DFT results

At the HSE06 ΔSCF on r2SCAN+rVV10 geometries level, a C atom (in C6H16N, which has no bond to the surface; bonded to 3 H and C; one of 3 alike) of reacted NEt3 (turned into C6H16N (with H from the slab, with no bond to the surface)) on amorphous SiO2 with 4.1 OH per nm² (coverage 0.69 per nm²) (remark: its lab check passed, but had no case like this; one small patch, and a learned potential made the glass; the surface is metastable, as it has a lower form; other products may be lower) shows a C 1s binding energy (referenced to the vacuum level of the adsorbate-free surface, calibrated to one measured line) of 290.87 eV.

According to r2SCAN, the carbon-vacancy pair (CO–VO) in beta-Ga2O3 (space group C2/m, no. 12) (O site (3 × Ga, 1.84–1.94 Å) + O site (4 × Ga, 1.87–2.07 Å), q = -2) (remark: such values missed their lab check) has an initial-state chemical shift of the oxygen 1s binding energy for one atom 3.9 Å from the centre of the defect, referenced to the perfect lattice of -1.31 eV and an initial-state chemical shift of the oxygen 1s binding energy for one atom 4.4 Å from the centre of the defect, referenced to the perfect lattice of -0.74 eV.